Calculated properties

compound	space group	case	functional	result
Fe3Ni8	C2/m	(110) surface plane, slab thickness = 9.5 Å	DFT-r2SCAN	work function 4.25 eV
Ga2Al3P4As	Imm2	(010) surface plane, slab thickness = 5.8 Å	PET-OMat-S+D3(BJ) (machine-learned potential)	surface energy 1.10 J/m²